First-principles data

## ZnPd$_2$Cu intermetallic (space group Fm-3m), (110) biaxial strain, ε = +1.6%
DFT (r2SCAN) results
density of electronic states g(E) within roughly 0.2 eV on either side of the Fermi level: 0.169 states/eV per atom
mean Fermi speed: 9.874 10⁵ m/s
ΔE vs. the undeformed cell: 5.970 meV atom⁻¹
mean in-plane normal stress in the tension-positive convention: 4.216 GPa

## Mo5Cu (space group P4/mmm)
r2SCAN+SOC results
density of electronic states g(E) within roughly 0.2 eV on either side of the Fermi level: 0.808 states/eV per atom

## titanium nitride (Ti$_2$N) (space group R-3m), 8 GPa
DFT (r2SCAN) results
density of electronic states g(E) within roughly 0.2 eV on either side of the Fermi level: 0.784 states/eV per atom
mean Fermi speed: 3.121 10⁵ m/s

## Ta$_5$Ru intermetallic (space group P4/mmm)
DFT-LDA results
density of electronic states g(E) within roughly 0.2 eV on either side of the Fermi level: 0.730 states/eV per atom

## Cd4SSeTe2 (space group Pmm2)
rVV10 results
density of electronic states g(E) within roughly 0.2 eV on either side of the Fermi level: 0.361 states/eV per atom

## niobium telluride (Nb$_3$Te$_2$) (space group I4/mmm), +2% biaxial (001) strain at constant perpendicular cell length
HSE06+D3(BJ) results
density of electronic states g(E) within roughly 0.2 eV on either side of the Fermi level: 0.420 states/eV per atom
mean in-plane normal stress in the tension-positive convention: 6.824 GPa

## Y4O (space group Pm-3m), on the lattice of La4O
DFT (PBEsol) results
remark: doubtful
density of electronic states g(E) within roughly 0.2 eV on either side of the Fermi level: 1.403 states/eV per atom

## Ir$_2$PdGa intermetallic (space group P4/mmm)
DFT (r2SCAN) results
density of electronic states g(E) within roughly 0.2 eV on either side of the Fermi level: 0.718 states/eV per atom
mean Fermi speed: 3.793 10⁵ m/s

## PdO$_2$F (space group C222$_1$)
rVV10+U results
density of electronic states g(E) within roughly 0.2 eV on either side of the Fermi level: 0.487 states/eV per atom

## ZnCdO2 (space group P4/mmm), +2.4% uniaxial strain along [001]
vdW-DF2 results
density of electronic states g(E) within roughly 0.2 eV on either side of the Fermi level: 0.115 states/eV per atom
ΔE vs. the undeformed cell: 1.725 meV atom⁻¹
uniaxial tensile stress (negative in compression): 1.971 GPa

## FeRh3Al2 (space group P4/mmm), +1.5% uniaxial strain along [100]
hybrid DFT (HSE06) results
density of electronic states g(E) within roughly 0.2 eV on either side of the Fermi level: 0.199 states/eV per atom
spin polarization P close to the Fermi level: -18.16 %
max. atomic spin moment m$_s$: 3.672 μ_B
ΔE vs. the undeformed cell: -1.690 meV atom⁻¹
uniaxial tensile stress (negative in compression): 2.717 GPa

## Ni2AuAl (space group P4/mmm)
rSCAN results
remark: doubtful: the average over energy may be far from the value at the Fermi level itself, and can even change the other way
density of electronic states g(E) within roughly 0.2 eV on either side of the Fermi level: 0.358 states/eV per atom

## Zr$_2$Co$_2$Au intermetallic (space group Immm)
r2SCAN+SOC results
remark: doubtful: the cells may be in different spin or electronic states, so their differences needn't come from the stated change
density of electronic states g(E) within roughly 0.2 eV on either side of the Fermi level: 0.550 states/eV per atom

## BaPt$_2$In$_2$ intermetallic (space group I4/mmm)
DFT (PBEsol) results
density of electronic states g(E) within roughly 0.2 eV on either side of the Fermi level: 0.584 states/eV per atom
intraband plasma frequency ω$_p$ (isotropic average): 5.276 eV
basal-plane Drude plasma energy ħω_p: 5.580 eV
bare c-axis plasma frequency ω$_p$,c: 4.610 eV
direction-averaged ρλ: 12.38 10⁻¹⁶ Ω m²
basal-plane resistivity scaling figure of merit (ρ$_{0λ}$): 10.73 10⁻¹⁶ Ω m²

## MnFe intermetallic (space group Cmmm)
vdW-DF2 results
remark: doubtful
density of electronic states g(E) within roughly 0.2 eV on either side of the Fermi level: 1.588 states/eV per atom
spin polarization P close to the Fermi level: -11.14 %
max. atomic spin moment m$_s$: 0.721 μ_B

## Ag$_2$CuGeS$_4$ (space group I-4), lattice fixed to that of Ag$_2$CuSiS$_4$
HSE12s results
density of electronic states g(E) within roughly 0.2 eV on either side of the Fermi level: 0.661 states/eV per atom